Calculated properties

r2SCAN+rVV10 predicts that the Mössbauer hyperfine parameters of 121Sb in FeDy6Sb2 (P-62m, #189) has an isomer shift against InSb (Sb) of 1.77 mm/s, a quadrupole coupling (Sb) of 0.95 mm/s, a field gradient Vzz (Sb) of -2.18 ×10²¹ V/m² and a field gradient's asymmetry (Sb) of 0.00.